Calculated properties

With MACE-MPA-0 (machine-learned potential), we obtain for a (110) slab of RuO₂ [#141] (slab thickness = 4.0 Å) a γ_surf of 1.41 J/m2.
Calculations on the (100) surface of Si3CGe2 [Imm2] (7.2 Å film) with DFT (PBEsol) yield a γ_surf of 1.15 J/m2.
With DFT (PBEsol), we obtain for a (101) slab of Zr₂Ir [#140] (slab thickness = 6.4 Å) a γ_surf of 2.00 J/m2.
Calculations on a (112̄0) slab of TlBi₂ [#191] (slab thickness = 11.5 Å) with PET-OMAD-S (machine-learned potential) yield a γ_surf of 0.30 J/m2.
With DFT-LDA, we obtain for a (010) slab of Si₂CGe [#8] (slab thickness = 5.2 Å) (remark: doubtful: it includes the strain energy of another functional's geometry) a γ_surf of 1.50 J/m2.
Calculations on a (100) slab of Cs₂TiBrICl₄ [#107] (slab thickness = 14.8 Å) with DFT-LDA yield a γ_surf of 0.16 J/m2.
With DFT (PBE), we obtain for a (112̄0) slab of Ge₅Si₂C [#156] (slab thickness = 7.5 Å) (remark: doubtful: it includes the strain energy of another functional's geometry) a γ_surf of 0.77 J/m2.
Calculations on a (110) slab of MgZnO₂ [#123] (slab thickness = 4.2 Å) with PBE+D3 (remark: doubtful: it includes the strain energy of another functional's geometry) yield a γ_surf of 1.23 J/m2.
Calculations on a (111) slab of CaF2-type NiSi₂ (slab thickness = 15.7 Å) with DFT-LDA (remark: doubtful: it includes the strain energy of another functional's geometry) yield a γ_surf of 1.31 J/m2.
Calculations on a (001) slab of NbWMo [#63] (slab thickness = 9.1 Å) with PET-OMat-S (machine-learned potential) yield a γ_surf of 2.76 J/m2.
With DFT-LDA, we obtain for a (100) slab of B₃As₂Sb [#44] (slab thickness = 6.9 Å) a γ_surf of 1.62 J/m2.